Simulation summary

r2SCAN+U run on MnSiAs2O6 (space group P-1, triclinic), species: As2O3 O2 finished: energy to give off solid As2O3 = 0.14 eV per formula unit of As₂O₃, weight fraction released as As2O3 in the first step = 60.2 %, energy required to liberate one O2 molecule = 4.61 eV per molecule, weight fraction released as O2 in the first step = 14.6 %
r²SCAN run on Lu17Ga18ZrO53N (space group P3m1, trigonal) finished: ΔH_f = -2.93 eV atom⁻¹
r²SCAN run on Ruddlesden-Popper SrLa2Al2O7 (001) surface (space group I4/mmm, tetragonal) finished: ionization energy = 4.26 eV
r²SCAN run on LiCuGa2O4 (01-11) surface (space group P-3m1, trigonal) finished: surface energy γ = 1.05 J m⁻²
r2SCAN+rVV10 run on CdSe2 (space group Pbca, orthorhombic) finished: D_calc = 6.06 g/cm³, ΔE vs. competing phases = 38 meV per atom, cohesive energy per atom = 2.69 eV atom⁻¹
r²SCAN run on Fe9GaGe2 (space group P4/mmm, tetragonal) finished: maximum local magnetic moment = 2.69 μ_B, μ_0M = 1.81 T, magnitude of the spin polarization at the Fermi level = 19 %, ferromagnetic stabilization energy relative to the lowest competing magnetic order = 83 meV per magnetic atom
r²SCAN run on BaIrSi3 (110) surface (space group I4mm, tetragonal) finished: surface energy γ = 0.95 J m⁻²
r²SCAN run on K2NiF4-type Ca2GeO4 (110) surface (remark: may be polar) finished: surface energy γ = 2.40 J m⁻²
r²SCAN run on Mg3GeN (space group Pm-3m, cubic) finished: ΔH_f = -0.52 eV atom⁻¹
r2SCAN+U run on LiMg3Ti7PO16 (space group P1) finished: net magnetization = 0.00 Bohr magnetons per atom
r²SCAN run on AuCd16Ge8Si8P31 (011) surface (space group P1, triclinic) finished: surface energy γ = 0.77 J m⁻²
HSE run on BaVO3Cl (space group Pnma) finished: theoretical band gap = 3.64 eV
r2SCAN+rVV10 run on Rh2PdGa4 (space group P4/mmm), (112) surface finished: work function Φ = 4.88 eV
r²SCAN run on BiNb3O10 (space group P-1, triclinic) finished: average volume per atom = 12.4 Å3/atom
r²SCAN run on Nd7VO4Se8 (010) surface (space group Pbam, orthorhombic) (remark: 4f levels left out) finished: ionization energy = 5.05 eV
r²SCAN run on Zn2ScGaO5 (21-30) surface (space group P63/mmc, hexagonal) finished: surface energy γ = 1.25 J m⁻²